According to r2SCAN, ScGeSe3 (space group #36) (remark: doubtful: it includes the strain energy of another functional's geometry) has a formation energy per atom of -1.03 eV/atom.
According to BEEF-vdW, Sn3TiS7Te (space group #156) (remark: doubtful: it relaxed to a cell whose proportions differ from the given one's by over 8%) has a formation energy per atom of -0.59 eV/atom.
According to BLYP, VPd2Cu (space group P4/mmm) has a formation energy per atom of -0.19 eV/atom.
According to r2SCAN, TaNbRuN3 (space group Amm2) has a formation energy per atom of -0.67 eV/atom.
At the HSE06 level, GaAlNSb (space group #160) shows a formation energy per atom of -0.24 eV/atom.
According to HSE06, HfTiAg4Al2 (space group #187) (remark: doubtful: it includes the strain energy of another functional's geometry) has a formation energy per atom of 0.01 eV/atom.
According to RPA@r²SCAN, Bi2Pd (space group #225) has a formation energy per atom of -0.26 eV/atom.
At the WC level, TaHf3C4 (space group #221) shows a formation energy per atom of -0.95 eV/atom.
At the PBEsol level, PbHg2MgS4 (space group I-4) shows a formation energy per atom of -0.51 eV/atom.
At the rMS-RPBEl level, SrFeCoP2 (space group #119) shows a formation energy per atom of -0.76 eV/atom.
At the LAK level, Ca2Sn2AsP (space group #99) (remark: doubtful: it includes the strain energy of another functional's geometry) shows a formation energy per atom of -0.73 eV/atom.
At the PET-MAD-S 1.6 (machine-learned potential) level, K2NaZnF6 (space group #87) (remark: doubtful) shows a formation energy per atom of -2.68 eV/atom.
At the MACE-MPA-0 (machine-learned potential) level, NiAuAg2 (space group #160) shows a formation energy per atom of 0.13 eV/atom.
According to HSE06, AlInGa4PAs5 (space group Pmm2) has a formation energy per atom of -0.47 eV/atom.
According to optB88-vdW, Ca2RuZn6 (space group #164) has a formation energy per atom of -0.25 eV/atom.
According to PET-OMAD-S (machine-learned potential), Ta2Ti5 (space group I4/mmm) has a formation energy per atom of 0.07 eV/atom.